First-principles data

compound & case & method & remark & core-level W 4f7/2 binding energy (from the Fermi level, calibrated to one measured line) [eV] & core-level W 4f7/2 binding-energy shift (relative to the substrate's own line) [eV] & initial-state part of the W 4f7/2 shift (relative to the substrate's own line) [eV] & final-state (screening) part of the W 4f7/2 shift (relative to the substrate's own line) [eV] \\
\hline
bare W(110) surface & surface W atom (bonded to 10 W, and to 2 C and N of the adsorbate; level with the adsorbate-free surface's top heavy atom) beside intact adsorbed imidazole, at a coverage of 0.88/nm² & r²SCAN ΔSCF on r²SCAN+rVV10 geometries & its lab check passed, but had no case like this & 31.11 & -0.28 & -0.25 & -0.03 \\